[MACE-MPA-0 (machine-learned potential)] trigonal ordered Sn0.75Si0.25O2 (P3m1) (remark: doubtful: the cell and its end members may not have kept one structure): ΔH_mix relative to SiO2 (P63/mmc) and SnO2 (P63/mmc) = 47.71 meV/atom